First-principles data

We ran r2SCAN on Zn substituting for Si in GdIr2Si2 (space group I4/mmm) (1 in 10) (remark: not the ground state) and found that its substitution energy is 1.29 eV.

When monoclinic ordered Mg₀.₇₅Zn₀.₁₂₅Hg₀.₁₂₅Se₀.₇₅Te₀.₂₅ (space group Cm) is calculated with r²SCAN+D3(BJ), the mean electron mass is 0.20 m_e.